First-principles data

When neutral In on the Nb site in Mg₂NbRh₄In (space group P4/mmm, #123) (32-atom host supercell) is calculated with HSEsol, the electronic density of states near the Fermi level (within about 0.4 eV) is 0.182 states/eV per atom.
When a substitutional Ru impurity at the Co site (site 3 of 4) in Rh₃Co₄ (space group R3m, #160) (25% Ru doping) is calculated with MS-B86bl, the electronic density of states near the Fermi level (within about 0.4 eV) is 1.224 states/eV per atom, the spin polarization near the Fermi level is -17.16 %, the net spin magnetization integrated over the cell is 7.299 μ_B and the largest on-site spin moment is 2.068 μ_B.
When a neutral Pd monovacancy (site 4 of 5) in ordered Zr₀.₂₅Ti₀.₇₅Pd₃ (space group P4/mmm, #123) (32-atom host supercell) is calculated with mBEEF (remark: doubtful: the average over energy may be far from the value at the Fermi level itself, and can even change the other way), the electronic density of states near the Fermi level (within about 0.4 eV) is 0.686 states/eV per atom.
When PdSe (space group P4₂/m, #84) is calculated with GGA-PBEsol, the electronic density of states near the Fermi level (within about 0.4 eV) is 0.371 states/eV per atom.
When a neutral Y-on-Ga antisite in Y3NiGa3Sn2 (space group P31m) (27-atom cell) is calculated with r²SCAN, the electronic density of states near the Fermi level (within about 0.4 eV) is 0.461 states/eV per atom.
When a neutral Ga monovacancy (site 2 of 3) in Ca₅Ga₃ (space group Fmmm, #69) (32-atom host supercell) is calculated with HSE (remark: doubtful: the average over energy may be far from the value at the Fermi level itself, and can even change the other way), the electronic density of states near the Fermi level (within about 0.4 eV) is 0.577 states/eV per atom.
We ran HSE12s on neutral Zn on the Au site in Ba₄Rh₂AuZn (space group P6̄m2, #187) (32-atom host supercell) and found that its electronic density of states near the Fermi level (within about 0.4 eV) is 0.629 states/eV per atom.
When a substitutional Cu impurity at the Co site in La₃CoSn (space group Pm3̄m, #221) (1 in every 8 substituted) is calculated with r²SCAN, the electronic density of states near the Fermi level (within about 0.4 eV) is 0.660 states/eV per atom.